Simulation summary

Calculations on indium ruthenium oxide (InRuO4) (P21/c, no. 14) with r2SCAN shifted to the HSE06 gap yield an index of refraction at 589 nm approximately perpendicular to the bc-plane of 3.20, a nb(589 nm) of 3.65 and a refractive index n for 589 nm light polarised at 4° to the c axis of 3.72.
With r2SCAN+rVV10 shifted to the HSE06 gap, we obtain for C6H9N3O5 (P-1) a real part of the refractive index at 589 nm with the electric field 4° off the a axis of 1.47, a refractive index n at 34° from [010] (λ = 589 nm) of 1.77 and a refractive index n for 589 nm light polarised at 50° to the c axis of 1.90.
Calculations on Cr2GeNiO6 (R3, no. 146) with r2SCAN+U shifted to the HSE06 gap yield an ordinary refractive index at 589 nm of 2.16 and a refractive index along the c axis at 589 nm of 2.18.
With r2SCAN shifted to the HSE06 gap, we obtain for strontium palladium molybdenum oxide (Sr2PdMoO6) (C2/m, no. 12) a real part of the refractive index at 589 nm with the electric field 7° off the a axis of 2.33, a nb(589 nm) of 2.62 and a RI at 589 nm (close to the ab-plane normal) of 2.65.